Calculated properties

[HSE06] Zn2Mg2SeTe3 [R3m] (remark: without LO-TO splitting): maximum zone-center phonon frequency (no LO-TO splitting) = 290 1/cm
[PBEsol] Pd2CuSn2 [P-3m1] (remark: without LO-TO splitting): maximum zone-center phonon frequency (no LO-TO splitting) = 189 1/cm
[MACE-MPA-0 (machine-learned potential)] HfZrMoCo [P4mm] (remark: without LO-TO splitting): maximum zone-center phonon frequency (no LO-TO splitting) = 196 1/cm
[MACE-MPA-0 (machine-learned potential)] KICl2 [P6_3/mmc] (remark: without LO-TO splitting): maximum zone-center phonon frequency (no LO-TO splitting) = 321 1/cm